DFT results

With PET-OMat-S (machine-learned potential), we obtain for tetragonal Al<sub>3</sub>Au<sub>4</sub> [I4/mmm] (remark: without LO-TO splitting) a top zone-centre optical mode of 336 1/cm. With HSE12s, we obtain for tetragonal Al<sub>2</sub>CaMg<sub>2</sub> [I4/mmm] (remark: without LO-TO splitting) a top zone-centre optical mode of 358 1/cm. Calculations on monoclinic AgCoTe<sub>4</sub> [P2/m] with DFT (LDA) (remark: without LO-TO splitting) yield a top zone-centre optical mode of 244 1/cm. With DFT-HSE06, we obtain for Cs2KZrOBr5 [I4mm] (remark: without LO-TO splitting) a top zone-centre optical mode of 859 1/cm. With DFT-r2SCAN, we obtain for monoclinic As<sub>3</sub>Cd<sub>2</sub>NSn<sub>2</sub> [C2] (remark: without LO-TO splitting) a top zone-centre optical mode of 543 1/cm. Calculations on orthorhombic Bi<sub>2</sub>CsF<sub>7</sub> [Cmmm] (+0.75% strain applied along the [001] axis) with DFT-HSE06 (remark: without LO-TO splitting) yield a top zone-centre optical mode of 448 1/cm. Calculations on trigonal AlGaN<sub>3</sub>Sc [P3m1] (+1% strain applied along the [1-100] axis) with DFT-PBEsol (remark: without LO-TO splitting) yield a top zone-centre optical mode of 697 1/cm. With DFT-r2SCAN, we obtain for BeCu2Cl4 [I-42m] (at 4 GPa) (remark: without LO-TO splitting) a top zone-centre optical mode of 560 1/cm. Calculations on Ba2BiSbO6 [R-3] (-2% biaxial strain in the (0001) plane) with DFT-PBEsol (remark: without LO-TO splitting) yield a top zone-centre optical mode of 681 1/cm. With DFT-PBEsol, we obtain for orthorhombic CN<sub>3</sub>Ta<sub>4</sub> [Cmm2] (remark: without LO-TO splitting) a top zone-centre optical mode of 673 1/cm. With DFT-HSE06, we obtain for tetragonal CuO<sub>4</sub>Sr<sub>2</sub> [I4/mmm] (at 16 gigapascals) (remark: without LO-TO splitting) a top zone-centre optical mode of 682 1/cm. Calculations on tetragonal Ga<sub>2</sub>MgSrZn [I-4m2] (at 4 gigapascals) with HISS (remark: without LO-TO splitting) yield a top zone-centre optical mode of 268 1/cm. With DFT-PBEsol, we obtain for orthorhombic Re<sub>2</sub>TaTi [Pmmm] (remark: without LO-TO splitting) a top zone-centre optical mode of 334 1/cm. With DFT-PBEsol, we obtain for orthorhombic In<sub>3</sub>SbTe<sub>2</sub> [Immm] (remark: without LO-TO splitting) a top zone-centre optical mode of 129 1/cm. With DFT-r2SCAN, we obtain for tetragonal Ge<sub>2</sub>NbSb<sub>2</sub>Zr [P4mm] ((001) plane strained biaxially by -3%) (remark: without LO-TO splitting) a top zone-centre optical mode of 247 1/cm. Calculations on Ti2ZnAl3 [P63/mmc] with DFT-PBEsol (remark: without LO-TO splitting) yield a top zone-centre optical mode of 535 1/cm.